Formula, Theory, Remark, Result, experimental value
F-43m CdS(100) on P4/nmm SmSF(001), r2SCAN+rVV10, -, work of separation 0.35 J/m2; shortest nearest-neighbor distance across the interface 2.72 Å; interfacial dipole shift 0.08 eV, -
R-3c InF3(10-11) on I-42d CuBS2(101), r2SCAN+rVV10, -, work of separation 1.24 J/m2; shortest nearest-neighbor distance across the interface 1.38 Å; interfacial dipole shift 1.29 eV, -
P3121 BaZnO2(10-10) on R-3m RbHoS2(0001), r2SCAN+rVV10, -, work of separation 0.74 J/m2; shortest nearest-neighbor distance across the interface 2.43 Å; interfacial dipole shift 3.15 eV, -
Ni (001) deposited on Al2O3 (11−20) (corundum type), r2SCAN+rVV10, this method failed a lab check: a work of adhesion's change between two substrates, work of separation 1.77 J/m2; interfacial work of adhesion (bounded above by 2γ of the metal) 1.77 J/m2; equilibrium wetting angle θ_eq 113 °, "Ni on Al2O3: work of adhesion = 0.435 J/m² (polycrystal, sintered at 1000 C in H2)"